{"compound": "perovskite (CaTiO3)_8 containing 2 Ca-site La and 2 Ti-site Ga", "system": "one quasi-random cell, stress-free", "method": "HSE06 on r2SCAN+rVV10 geometries", "remark": "not checked against measurements; the perovskite cell's tilts and polarity may come from its cation order", "energy relative to 0.75 perovskite CaTiO3 + 0.25 perovskite LaGaO3 [meV per formula unit]": 17.7}